Relaxed structures from a DFT study of the etch step ClF3(g) → ClF2 (on 1 O) + F (on 1 Ge) (ClF3 breaking its Cl-F bond) on bare rutile GeO2(110)

They can include metastable forms, forms that only their symmetry keeps from distorting, and reference structures, such as a clean host or a free molecule. Many lattices were held, and may come from another functional. Learned potentials proposed many of the starting structures, and made any amorphous part.

A slab (1 Cl, 3 F, 48 Ge and 96 O atoms), relaxed in r2SCAN+rVV10 with the first 72 atoms held:
148
Lattice="10.6193 0 0 3.3333 10.0826 0 0 0 30" pbc="T T F"
O 6.471 0.84 6
O 8.796 2.521 6
O 11.121 4.201 6
O 2.828 5.881 6
O 5.153 7.562 6
O 7.478 9.242 6
Ge 5.308 0 7.066
Ge 7.633 1.681 7.066
Ge 9.959 3.361 7.066
Ge 12.284 5.041 7.066
Ge 3.99 6.722 7.066
Ge 6.316 8.402 7.066
O 8.778 0.096 7.162
O 4.163 1.584 7.163
O 11.103 1.776 7.162
O 6.489 3.264 7.163
O 2.809 3.457 7.162
O 8.814 4.944 7.163
O 5.135 5.137 7.162
O 11.139 6.625 7.163
O 7.46 6.818 7.162
O 2.846 8.305 7.163
O 9.786 8.498 7.162
O 5.171 9.986 7.163
Ge 10.618 0 7.459
Ge 2.324 1.68 7.459
Ge 4.649 3.361 7.459
Ge 6.975 5.041 7.459
Ge 9.3 6.722 7.459
Ge 11.626 8.402 7.459
O 6.47 0.84 8.44
O 8.796 2.52 8.44
O 11.121 4.2 8.44
O 2.827 5.881 8.44
O 5.153 7.561 8.44
O 7.478 9.242 8.44
O 10.617 0 9.256
O 2.323 1.68 9.256
O 4.649 3.361 9.256
O 6.974 5.041 9.256
O 9.299 6.722 9.256
O 11.625 8.402 9.256
Ge 6.47 0.84 10.282
Ge 8.795 2.52 10.282
Ge 11.121 4.2 10.282
Ge 2.827 5.881 10.282
Ge 5.152 7.561 10.282
Ge 7.478 9.242 10.282
O 8.347 0.692 10.391
O 4.593 0.988 10.39
O 10.672 2.372 10.391
O 6.918 2.668 10.39
O 2.378 4.053 10.391
O 9.244 4.349 10.39
O 4.704 5.733 10.391
O 11.569 6.029 10.39
O 7.029 7.413 10.391
O 3.275 7.71 10.39
O 9.355 9.094 10.391
O 5.601 9.39 10.39
Ge 1.161 0.84 10.512
Ge 3.486 2.52 10.512
Ge 5.811 4.201 10.512
Ge 8.137 5.881 10.512
Ge 10.462 7.562 10.512
Ge 12.788 9.242 10.512
O 10.617 -0.001 11.677
O 2.323 1.68 11.677
O 4.649 3.36 11.677
O 6.974 5.041 11.677
O 9.3 6.721 11.677
O 11.625 8.402 11.677
O 2.825 5.885 12.244
O 5.151 7.563 12.248
O 7.474 9.245 12.244
O 6.491 0.848 12.253
O 8.797 2.517 12.272
O 11.107 4.183 12.253
Ge 5.315 0.005 13.396
Ge 12.275 5.035 13.396
Ge 3.991 6.717 13.415
Ge 6.319 8.399 13.415
O 4.201 1.534 13.522
Ge 7.649 1.697 13.47
O 6.519 3.219 13.549
Ge 9.937 3.35 13.47
O 2.774 3.509 13.527
O 8.846 4.901 13.549
O 5.095 5.191 13.535
O 11.174 6.573 13.522
O 7.422 6.872 13.534
O 2.887 8.255 13.541
O 9.747 8.548 13.526
O 5.205 9.931 13.542
O 8.75 0.14 13.56
Ge 2.329 1.682 13.617
O 11.07 1.816 13.561
Ge 4.648 3.362 13.649
Ge 9.298 6.722 13.649
Ge 11.621 8.396 13.618
Ge 3.332 10.081 13.634
Ge 6.974 5.041 13.654
O 6.45 0.827 14.659
O 8.794 2.522 14.745
O 11.139 4.215 14.659
O 2.826 5.885 14.669
O 5.152 7.561 14.673
O 7.475 9.244 14.669
O 2.363 1.673 15.463
O 4.633 3.37 15.497
O 6.96 5.061 15.497
O 9.295 6.739 15.496
O 11.619 8.363 15.464
O 3.348 10.057 15.522
Ge 6.464 0.832 16.45
Ge 11.13 4.203 16.45
Ge 2.829 5.886 16.467
Ge 5.154 7.559 16.467
Ge 7.473 9.241 16.466
O 8.294 0.685 16.672
O 10.695 2.42 16.67
Ge 8.795 2.52 16.702
O 6.914 2.591 16.712
O 9.318 4.328 16.712
Ge 1.206 0.893 16.753
O 4.622 0.93 16.773
O 2.349 4.108 16.766
O 4.661 5.795 16.787
O 11.615 5.984 16.772
O 6.984 7.473 16.786
O 3.31 7.683 16.771
O 9.312 9.139 16.765
Ge 12.722 9.216 16.756
O 5.617 9.349 16.77
Ge 3.504 2.534 16.878
Ge 5.826 4.18 16.867
Ge 8.151 5.86 16.867
Ge 10.443 7.548 16.877
O 10.602 0.024 17.914
O 2.317 1.674 17.922
O 6.992 5.015 17.935
O 11.633 8.403 17.922
O 4.65 3.371 17.954
O 9.289 6.722 17.953
F 8.851 2.445 18.498
Cl 10.105 0.795 19.599
F 3.706 9.717 20.302
F 9.72 1.428 21.119

A slab (1 Cl, 3 F, 48 Ge and 96 O atoms), relaxed in r2SCAN+rVV10 with the first 72 atoms held:
148
Lattice="10.6193 0 0 3.3333 10.0826 0 0 0 30" pbc="T T F"
O 6.471 0.84 6
O 8.796 2.521 6
O 11.121 4.201 6
O 2.828 5.881 6
O 5.153 7.562 6
O 7.478 9.242 6
Ge 5.308 0 7.066
Ge 7.633 1.681 7.066
Ge 9.959 3.361 7.066
Ge 12.284 5.041 7.066
Ge 3.99 6.722 7.066
Ge 6.316 8.402 7.066
O 8.778 0.096 7.162
O 4.163 1.584 7.163
O 11.103 1.776 7.162
O 6.489 3.264 7.163
O 2.809 3.457 7.162
O 8.814 4.944 7.163
O 5.135 5.137 7.162
O 11.139 6.625 7.163
O 7.46 6.818 7.162
O 2.846 8.305 7.163
O 9.786 8.498 7.162
O 5.171 9.986 7.163
Ge 10.618 0 7.459
Ge 2.324 1.68 7.459
Ge 4.649 3.361 7.459
Ge 6.975 5.041 7.459
Ge 9.3 6.722 7.459
Ge 11.626 8.402 7.459
O 6.47 0.84 8.44
O 8.796 2.52 8.44
O 11.121 4.2 8.44
O 2.827 5.881 8.44
O 5.153 7.561 8.44
O 7.478 9.242 8.44
O 10.617 0 9.256
O 2.323 1.68 9.256
O 4.649 3.361 9.256
O 6.974 5.041 9.256
O 9.299 6.722 9.256
O 11.625 8.402 9.256
Ge 6.47 0.84 10.282
Ge 8.795 2.52 10.282
Ge 11.121 4.2 10.282
Ge 2.827 5.881 10.282
Ge 5.152 7.561 10.282
Ge 7.478 9.242 10.282
O 8.347 0.692 10.391
O 4.593 0.988 10.39
O 10.672 2.372 10.391
O 6.918 2.668 10.39
O 2.378 4.053 10.391
O 9.244 4.349 10.39
O 4.704 5.733 10.391
O 11.569 6.029 10.39
O 7.029 7.413 10.391
O 3.275 7.71 10.39
O 9.355 9.094 10.391
O 5.601 9.39 10.39
Ge 1.161 0.84 10.512
Ge 3.486 2.52 10.512
Ge 5.811 4.201 10.512
Ge 8.137 5.881 10.512
Ge 10.462 7.562 10.512
Ge 12.788 9.242 10.512
O 10.617 -0.001 11.677
O 2.323 1.68 11.677
O 4.649 3.36 11.677
O 6.974 5.041 11.677
O 9.3 6.721 11.677
O 11.625 8.402 11.677
O 6.467 0.843 12.246
O 5.151 7.566 12.246
O 8.816 2.528 12.254
O 11.123 4.198 12.273
O 2.813 5.864 12.254
O 7.477 9.243 12.251
Ge 7.64 1.686 13.397
Ge 3.982 6.716 13.397
Ge 6.317 8.397 13.416
Ge 8.645 10.079 13.416
O 8.739 0.145 13.528
O 4.197 1.528 13.542
O 6.527 3.214 13.524
Ge 9.975 3.377 13.47
Ge 12.263 5.03 13.47
O 5.099 5.189 13.529
O 7.42 6.871 13.538
O 2.88 8.253 13.524
O 9.747 8.553 13.538
O 5.212 9.936 13.542
Ge 2.324 1.679 13.635
O 11.076 1.82 13.56
Ge 4.655 3.362 13.62
O 2.776 3.496 13.56
O 8.845 4.899 13.55
Ge 6.974 5.042 13.649
O 11.172 6.581 13.55
Ge 11.624 8.402 13.649
Ge 13.947 10.077 13.617
Ge 9.3 6.721 13.654
O 6.468 0.842 14.67
O 8.776 2.507 14.659
O 11.119 4.203 14.746
O 2.846 5.896 14.66
O 5.151 7.564 14.67
O 7.478 9.241 14.675
O 2.341 1.656 15.521
O 4.688 3.353 15.465
O 6.958 5.051 15.498
O 9.285 6.742 15.497
O 11.62 8.42 15.497
O 3.324 10.043 15.462
Ge 6.465 0.839 16.468
Ge 8.789 2.512 16.451
Ge 2.836 5.884 16.451
Ge 5.154 7.566 16.468
Ge 7.479 9.24 16.469
O 10.619 2.366 16.671
O 2.401 4.1 16.668
Ge 11.121 4.201 16.701
O 9.24 4.271 16.713
O 11.644 6.009 16.714
O 8.303 0.737 16.77
Ge 1.094 0.813 16.751
O 4.607 0.948 16.77
Ge 3.531 2.574 16.755
O 6.947 2.61 16.777
O 4.675 5.788 16.77
O 6.985 7.476 16.793
O 3.321 7.664 16.775
O 9.308 9.155 16.793
O 5.633 9.363 16.769
Ge 5.83 4.214 16.88
Ge 8.151 5.86 16.868
Ge 10.476 7.54 16.868
Ge 12.767 9.228 16.878
O 0.005 0.003 17.92
O 2.303 1.702 17.912
O 4.642 3.354 17.922
O 9.317 6.696 17.936
O 6.978 5.049 17.956
O 11.612 8.403 17.955
F 11.179 4.124 18.497
Cl 1.736 2.419 19.597
F 2.563 1.214 20.299
F 1.269 2.995 21.116

A slab (1 Cl, 3 F, 48 Ge and 96 O atoms), relaxed in r2SCAN+rVV10 with the first 72 atoms held:
148
Lattice="10.6193 0 0 3.3333 10.0826 0 0 0 30" pbc="T T F"
O 6.471 0.84 6
O 8.796 2.521 6
O 11.121 4.201 6
O 2.828 5.881 6
O 5.153 7.562 6
O 7.478 9.242 6
Ge 5.308 0 7.066
Ge 7.633 1.681 7.066
Ge 9.959 3.361 7.066
Ge 12.284 5.041 7.066
Ge 3.99 6.722 7.066
Ge 6.316 8.402 7.066
O 8.778 0.096 7.162
O 4.163 1.584 7.163
O 11.103 1.776 7.162
O 6.489 3.264 7.163
O 2.809 3.457 7.162
O 8.814 4.944 7.163
O 5.135 5.137 7.162
O 11.139 6.625 7.163
O 7.46 6.818 7.162
O 2.846 8.305 7.163
O 9.786 8.498 7.162
O 5.171 9.986 7.163
Ge 10.618 0 7.459
Ge 2.324 1.68 7.459
Ge 4.649 3.361 7.459
Ge 6.975 5.041 7.459
Ge 9.3 6.722 7.459
Ge 11.626 8.402 7.459
O 6.47 0.84 8.44
O 8.796 2.52 8.44
O 11.121 4.2 8.44
O 2.827 5.881 8.44
O 5.153 7.561 8.44
O 7.478 9.242 8.44
O 10.617 0 9.256
O 2.323 1.68 9.256
O 4.649 3.361 9.256
O 6.974 5.041 9.256
O 9.299 6.722 9.256
O 11.625 8.402 9.256
Ge 6.47 0.84 10.282
Ge 8.795 2.52 10.282
Ge 11.121 4.2 10.282
Ge 2.827 5.881 10.282
Ge 5.152 7.561 10.282
Ge 7.478 9.242 10.282
O 8.347 0.692 10.391
O 4.593 0.988 10.39
O 10.672 2.372 10.391
O 6.918 2.668 10.39
O 2.378 4.053 10.391
O 9.244 4.349 10.39
O 4.704 5.733 10.391
O 11.569 6.029 10.39
O 7.029 7.413 10.391
O 3.275 7.71 10.39
O 9.355 9.094 10.391
O 5.601 9.39 10.39
Ge 1.161 0.84 10.512
Ge 3.486 2.52 10.512
Ge 5.811 4.201 10.512
Ge 8.137 5.881 10.512
Ge 10.462 7.562 10.512
Ge 12.788 9.242 10.512
O 10.617 -0.001 11.677
O 2.323 1.68 11.677
O 4.649 3.36 11.677
O 6.974 5.041 11.677
O 9.3 6.721 11.677
O 11.625 8.402 11.677
O 11.109 4.192 12.249
O 2.827 5.883 12.244
O 5.151 7.563 12.248
O 7.478 9.244 12.245
O 6.481 0.85 12.253
O 8.794 2.52 12.267
Ge 5.312 0.004 13.401
Ge 9.943 3.352 13.449
Ge 12.279 5.038 13.396
Ge 3.989 6.721 13.412
Ge 6.317 8.402 13.412
O 8.743 0.144 13.545
O 4.198 1.533 13.536
Ge 7.644 1.69 13.454
O 11.069 1.824 13.545
O 6.522 3.217 13.549
O 2.772 3.508 13.534
O 8.848 4.898 13.548
O 5.095 5.191 13.535
O 11.176 6.574 13.534
O 7.421 6.872 13.535
O 2.883 8.253 13.536
O 9.749 8.551 13.531
O 5.209 9.934 13.537
Ge 10.616 0 13.638
Ge 2.324 1.68 13.638
Ge 4.648 3.362 13.648
Ge 9.299 6.724 13.646
Ge 11.624 8.401 13.641
Ge 6.973 5.042 13.65
O 6.456 0.832 14.666
O 8.797 2.52 14.731
O 11.135 4.207 14.657
O 2.827 5.88 14.666
O 5.153 7.562 14.672
O 7.478 9.243 14.668
O 2.334 1.675 15.49
O 4.634 3.367 15.496
O 6.96 5.057 15.494
O 9.294 6.741 15.492
O 11.625 8.389 15.488
O 3.338 10.073 15.486
Ge 11.123 4.212 16.441
Ge 6.463 0.839 16.458
Ge 2.83 5.886 16.461
Ge 5.153 7.56 16.467
Ge 7.475 9.241 16.464
Ge 8.791 2.525 16.622
O 8.291 0.715 16.723
O 10.668 2.437 16.738
O 6.922 2.607 16.736
O 9.301 4.329 16.713
Ge 1.163 0.846 16.815
O 4.618 0.934 16.777
O 2.341 4.11 16.771
O 4.665 5.787 16.78
O 11.611 5.985 16.766
O 6.988 7.468 16.78
O 3.312 7.665 16.768
O 9.311 9.146 16.774
Ge 12.768 9.243 16.836
O 5.633 9.342 16.769
Ge 3.483 2.524 16.872
Ge 5.812 4.19 16.864
Ge 8.143 5.875 16.858
Ge 10.457 7.562 16.868
O 10.61 0.011 17.913
O 2.297 1.687 17.943
O 4.64 3.365 17.949
O 6.985 5.025 17.934
O 9.298 6.721 17.944
O 11.626 8.403 17.939
F 8.784 2.548 18.596
Cl 10.221 1.944 19.782
F 9.218 0.776 20.156
F 0.746 1.408 20.813

A slab (1 Cl, 3 F, 48 Ge and 96 O atoms), relaxed in r2SCAN+rVV10 with the first 72 atoms held:
148
Lattice="10.6193 0 0 3.3333 10.0826 0 0 0 30" pbc="T T F"
O 6.471 0.84 6
O 8.796 2.521 6
O 11.121 4.201 6
O 2.828 5.881 6
O 5.153 7.562 6
O 7.478 9.242 6
Ge 5.308 0 7.066
Ge 7.633 1.681 7.066
Ge 9.959 3.361 7.066
Ge 12.284 5.041 7.066
Ge 3.99 6.722 7.066
Ge 6.316 8.402 7.066
O 8.778 0.096 7.162
O 4.163 1.584 7.163
O 11.103 1.776 7.162
O 6.489 3.264 7.163
O 2.809 3.457 7.162
O 8.814 4.944 7.163
O 5.135 5.137 7.162
O 11.139 6.625 7.163
O 7.46 6.818 7.162
O 2.846 8.305 7.163
O 9.786 8.498 7.162
O 5.171 9.986 7.163
Ge 10.618 0 7.459
Ge 2.324 1.68 7.459
Ge 4.649 3.361 7.459
Ge 6.975 5.041 7.459
Ge 9.3 6.722 7.459
Ge 11.626 8.402 7.459
O 6.47 0.84 8.44
O 8.796 2.52 8.44
O 11.121 4.2 8.44
O 2.827 5.881 8.44
O 5.153 7.561 8.44
O 7.478 9.242 8.44
O 10.617 0 9.256
O 2.323 1.68 9.256
O 4.649 3.361 9.256
O 6.974 5.041 9.256
O 9.299 6.722 9.256
O 11.625 8.402 9.256
Ge 6.47 0.84 10.282
Ge 8.795 2.52 10.282
Ge 11.121 4.2 10.282
Ge 2.827 5.881 10.282
Ge 5.152 7.561 10.282
Ge 7.478 9.242 10.282
O 8.347 0.692 10.391
O 4.593 0.988 10.39
O 10.672 2.372 10.391
O 6.918 2.668 10.39
O 2.378 4.053 10.391
O 9.244 4.349 10.39
O 4.704 5.733 10.391
O 11.569 6.029 10.39
O 7.029 7.413 10.391
O 3.275 7.71 10.39
O 9.355 9.094 10.391
O 5.601 9.39 10.39
Ge 1.161 0.84 10.512
Ge 3.486 2.52 10.512
Ge 5.811 4.201 10.512
Ge 8.137 5.881 10.512
Ge 10.462 7.562 10.512
Ge 12.788 9.242 10.512
O 10.617 -0.001 11.677
O 2.323 1.68 11.677
O 4.649 3.36 11.677
O 6.974 5.041 11.677
O 9.3 6.721 11.677
O 11.625 8.402 11.677
O 6.47 0.839 12.244
O 8.807 2.529 12.25
O 5.152 7.561 12.246
O 7.478 9.241 12.249
O 11.122 4.201 12.267
O 2.816 5.873 12.253
Ge 5.307 0.001 13.413
Ge 7.637 1.683 13.397
Ge 9.972 3.369 13.448
Ge 3.985 6.718 13.401
Ge 6.313 8.402 13.413
O 8.74 0.148 13.534
O 4.202 1.531 13.536
O 11.068 1.824 13.547
O 6.525 3.213 13.533
O 2.775 3.505 13.548
O 8.848 4.897 13.545
Ge 12.273 5.032 13.452
O 5.098 5.189 13.535
O 11.173 6.578 13.546
O 7.421 6.87 13.537
O 2.882 8.254 13.533
O 9.747 8.551 13.536
O 5.208 9.932 13.535
Ge 4.65 3.36 13.647
Ge 6.972 5.041 13.639
Ge 9.3 6.721 13.639
Ge 11.625 8.403 13.641
Ge 13.951 10.081 13.646
Ge 2.324 1.679 13.65
O 6.471 0.84 14.667
O 8.782 2.514 14.658
O 11.119 4.203 14.728
O 2.84 5.891 14.665
O 5.152 7.561 14.669
O 7.477 9.242 14.673
O 2.336 1.664 15.494
O 4.663 3.354 15.495
O 6.963 5.046 15.489
O 9.292 6.731 15.488
O 11.624 8.415 15.489
O 3.334 10.065 15.493
Ge 8.792 2.512 16.444
Ge 6.467 0.837 16.462
Ge 2.834 5.884 16.457
Ge 5.155 7.564 16.464
Ge 7.477 9.244 16.468
Ge 11.126 4.196 16.614
O 10.615 2.394 16.714
O 2.375 4.114 16.725
O 9.251 4.286 16.743
O 11.624 6.005 16.73
O 8.304 0.738 16.77
O 4.631 0.935 16.781
O 6.954 2.613 16.768
O 4.677 5.788 16.775
Ge 8.132 5.874 16.821
O 6.996 7.463 16.771
Ge 10.479 7.562 16.834
O 3.318 7.66 16.775
O 9.318 9.14 16.77
O 5.641 9.338 16.782
Ge 1.153 0.848 16.859
Ge 3.484 2.531 16.862
Ge 5.812 4.198 16.87
Ge 12.792 9.243 16.869
O 10.618 0.003 17.944
O 2.309 1.7 17.935
O 4.655 3.358 17.947
O 6.993 5.038 17.941
O 9.305 6.713 17.916
O 11.622 8.401 17.94
F 11.162 4.154 18.603
Cl 9.857 4.873 19.843
F 10.879 6.069 20.022
F 8.802 5.505 20.92
